Simulation summary

Q: What does RPBE//r2SCAN+rVV10 give for the reaction Ga* + F* + SiI4(g) → GaI* + SiFI3(g) at a top Ga atom (originally bonded to 5 F) on GaF3(01-12) slab at its fivefold-coordinated site (2.01 nm² surface cell) (remark: not checked against measurements; a state may be metastable)?
A: The reaction energy of ligand uptake is -0.55 eV.

Q: What does hybrid DFT (HSE06) give for the V_Si-Al_Si associate in diamond cubic Si (charge 0, spin 1/2, about C2h symmetry, nucleus: Si with 4 Si at 2.36 to 2.39 Å, 4.0 Å from the atom with the most spin, mean of 2 alike) (remark: sensitive to the k-mesh)?
A: The spin-up minus spin-down electron count in the atom's Voronoi cell is 0.012 electrons, the s-orbital spin population in the atom's PAW sphere is 0.001 electrons and the p contribution to the site's PAW-sphere spin magnetisation is 0.005 electrons.

Q: What does a collision-limit estimate on PBE0-D3(BJ) give for the gas-phase reaction AlMe2(NC4H8) → AlMe2 + NC4H8 (NC4H8: pyrrolidino) (remark: not checked against measurements)?
A: The log10 of the upper limit to the high-pressure-limit rate constant (s⁻¹) at 200 °C is -21.5, the log10 of the upper limit to the high-pressure-limit rate constant (s⁻¹) at 300 °C is -14.3 and the log10 of the upper limit to the high-pressure-limit rate constant (s⁻¹) at 400 °C is -9.3.

Task: estimate the DD-PBE0 on HSE06 geometries result for the H_i-F_i associate in InGaZnO4 (No. 10) (Ga and Zn ordered in rows, charge +1, spin 1/2, about C1 symmetry, nucleus: Ga with 4 O at 1.81 to 1.86 Å, 2.6 Å from the atom with the most spin) (remark: a lower, rearranged state exists).
Answer: CQ(⁶⁹Ga) 16.9 MHz and spin-up minus spin-down electron count in the atom's Voronoi cell -0.008 electrons

Task: estimate the DFT (r2SCAN) result for Hf vacancy hopping in HfB2 (No. 191) (self-diffusion, element-rich limits from the pure elements or the onset of spontaneous vacancy formation, other compounds neglected) (remark: this method missed its lab check; may not be converged with the cell's size; diffusion in real samples may be far faster).
Answer: Q with thermal equilibrium vacancies (Hf-rich limit) 11.30 eV and Q with thermal equilibrium vacancies (B-rich limit) 8.09 eV

Task: estimate the PBEsol on HSE06 geometries result for Mg on Al's site next to interstitial H in α-Al2O3 (R-3c) (charge +1, spin 1/2, about C1 symmetry, nucleus: O with 3 Al at 1.88 to 1.99 Å, with the most spin) (remark: this charge is never the stable one).
Answer: isotropic hyperfine interaction with the oxygen-17 nucleus -26.4 MHz, ¹⁷O axial hyperfine parameter b with A∥ = a + 2b -87.6 MHz, ¹⁷O quadrupole coupling constant -7.88 MHz and spin-up minus spin-down electron count in the atom's Voronoi cell 0.568 electrons

Q: What does PBEsol ΔSCF on r2SCAN+rVV10 geometries give for a C atom (bonded to 3 C) of intact adsorbed benzaldehyde on HfO2(-111) (monoclinic, hydroxylated, 2.3 terminal OH nm⁻² + 2.3 bridging OH nm⁻²) (surface concentration Γ = 0.76 nm⁻²) (remark: its lab check passed, but had no case like this)?
A: The C 1s XPS peak position on a binding-energy scale zeroed at the adsorbate-free surface's vacuum level and calibrated with one measured line is 290.85 eV.

Task: estimate the r2SCAN+rVV10 + spin-orbit coupling result for I on S's site in free-standing monolayer 2H-MoS2 (remark: such values missed their lab check).
Answer: (1+/0) donor level above the valence band 1.03 eV, donor ionization energy (1+/0) 0.70 eV, ε(+1/0) − E_vac -5.09 eV, acceptor ionization energy (0/1−) 1.89 eV, (0/1−) acceptor level below the conduction band -0.16 eV and ε(0/-1) − E_vac -4.23 eV

Task: estimate the r2SCAN+rVV10 result for pseudomorphic Ni on Re(0001).
Answer: pseudomorphic strain of the layer relative to its own face-centred cubic (111) plane (positive when stretched) 12.3 %

Task: estimate the RPBE//rev-vdW-DF2 result for the ligand-loss step on Al/Sc-terminated Al3Sc(111) (Sc(CH3CH(CH2)CH3)Cl2* → ScCl2* + CH3CH(CH2)CH3*) (remark: an earlier saddle may be higher).
Answer: activation energy (Ea) relative to the adsorbed reactant state 0.34 eV

Task: estimate the DFT (PBEsol) result for the Ti_Al defect in Al2Ti (No. 65) (Al(2d), setting with a < b) (remark: it's magnetic in only some functionals).
Answer: Ti defect site moment along the supercell's total magnetic moment 0.00 Bohr magnetons

Task: estimate the r2SCAN+rVV10 result for a C atom (bonded to 2 H, N and C; one of 3 alike) of gaseous triethylamine (NEt3) (free gas-phase molecule).
Answer: minimum bond distance r_min(C–H) 1.09 angstrom, largest bond length d(C–H) 1.11 angstrom, bond length d(C-N) 1.46 angstrom and d_C-C 1.52 angstrom

Task: estimate the ωB97X-D3(BJ) result for the transition state of the gas-phase oxidative addition Rh(Me-amd)(CO)2 + HCl → RhH(Me-amd)Cl(CO)2 (singlet path; Me-amd: N,N'-dimethylacetamidinate).
Answer: breaking Cl–H bond length 1.75 angstrom, Mayer bond order (MBO) of the Cl–H bond being broken 0.31, forming Rh–Cl bond length 2.56 angstrom, Rh–Cl Mayer bond order (forming bond) 0.61, forming Rh–H bond length 1.58 angstrom and Rh–H Mayer bond order (forming bond) 0.61

Task: estimate the rev-vdW-DF2 result for an ordered monolayer of the phosphonic acid C6H7O3P (R-PO(OH)2 → RPO3H* + ½ H2, R = phenyl) on bare Cu(100) surface (grafting density 4.51 molecules/nm², 2 per simulation cell).
Answer: average number of molecule–surface bonds 3 per molecule and mean bond length between adsorbate O and surface Cu 2.14 angstrom

Task: estimate the PBEsol on HSE06 geometries result for the model's 10 Ge atoms bonded to two Ge and two O in the Ge in a stack of SiO2 film on the Ge(001) substrate (remark: atoms' shifts narrowly missed their lab check; one small model of the interface).
Answer: average initial-state Ge 2p core-level shift relative to the mean binding energy inside the germanium 0.12 eV, lowest value of the initial-state Ge 2p core-level shift (CLS) with the mean line inside the Ge taken as zero -0.04 eV and maximum initial-state contribution to the Ge 2p binding-energy shift relative to the average line in the Ge interior 0.36 eV

Q: What does harmonic transition-state theory on rev-vdW-DF2 give for the reaction Si(CH3)(OCH(CH2N(CH3)2)(CH3))* → dmap* + SiCH3* on Ni(111) (dmap: 1-dimethylamino-2-propoxide) (remark: this method missed its lab check on barriers)?
A: The log10(kf/s⁻¹) at 200 °C is 3.5, the log10(kf/s⁻¹) at 300 °C is 5.2, the log10(kf/s⁻¹) at 400 °C is 6.4 and the log10 of the reverse rate coefficient in s⁻¹ per surface site at 300 °C, for unit coverages of the reacting species is 5.5.